## Ni<sub>4</sub>MgCe (F-43m)
DFT-r2SCAN results
density: 7.86 g/cc
energy above the convex hull of competing phases: -40 meV atom⁻¹
cohesion energy: 4.38 eV atom⁻¹
density of states at the Fermi level: 0.28 per eV per atom